LuSeO3F(010) surface (P21/m), slab thickness = 13.8 Å; HSE06 hybrid DFT; calculated bandgap energy 5.42 eV
HfTiMoCu (P4mm); MACE-MPA-0 (machine-learned potential); GH 50.68 GPa; Hill Young's modulus EH 134.2 GPa; C11 224.1 GPa; C12 95.51 GPa; C13 90.20 GPa; C33 160.9 GPa
RuAl2 (I4/mmm), Zr dopant on a Ru site (ZrRu), 1 out of 9; AM05 (remark: doubtful: the moment doesn't fit the electron count, so bands are partly filled on this k-mesh); net spin magnetisation per cell 0.730 Bohr magnetons; maximum atom-resolved spin moment 0.232 Bohr magnetons
Be4FeRu3Si4 (Imm2); r2SCAN meta-GGA; crystal density 6.512 g/cm³; mean nearest-neighbour distance 2.388 Å; lattice parameter along the a axis 4.139 Å; b-axis length 8.274 Å; cell length c 7.556 Å; average nearest-neighbor distance around Ru (CN = 10) 2.450 Å
Nb4VRu(110) surface (P4/mmm), slab thickness = 11.2 Å; BEEF-vdW; calculated bandgap energy 0.00 eV
CrAlSe3 (P21/m), nanosheet, 1L; HSE06 hybrid DFT; calculated bandgap energy 1.68 eV
Fe5Pt2PdNi2 (P4/mmm); PBEsol+DMFT; maximum long-time d-shell magnetic moment in the paramagnetic phase 2.625 Bohr magnetons; largest instantaneous d-electron local moment 2.820 Bohr magnetons
Ba2SeH2 (P-3m1); DFT (PBEsol); Debye temperature derived from elastic moduli 227.8 K